Computed values

formula	system	method	remark	lg(k/s⁻¹) for the reaction starting from the adsorbed state, 250 °C
hydroxylated wurtzite ZnO(0001) (5.6 bridging OH/nm²)	reaction O-H* + Ru(EtCp)2 → O-Ru(EtCp)* + EtCpH (Ru(EtCp)2 = bis(ethylcyclopentadienyl)ruthenium) at a full inhibitor layer of aniline (bound by aniline + OH* → C6H6N* + H2O; 4.9 per nm²), 1.44 nm² surface unit cell, gas-phase pressure of 10 Pa	transition-state theory on HSE06-D3(BJ)//r2SCAN+rVV10	not checked against measurements; from a constrained structure, not a true saddle; its electronic state is in doubt; the polar slab has an unscreened field; with estimated vibrations	-90.5